Simulation summary

crystal & theory & remark & result \\
\hline
SrSn$_2$As$_2$ (0001) [R$\bar{3}$m] grown on BaGeF$_6$ (11$\bar{2}$0) [R$\bar{3}$m] & r2SCAN+rVV10 & - & shortest distance across 3.00 Å; interface dipole 0.04 eV \\
Ag (111)/single-layer PbI$_2$ junction & r2SCAN+rVV10 with HSE06 band edges & this method failed a lab check: a barrier's change between two contacts, against spectra & hole barrier 2.831 eV \\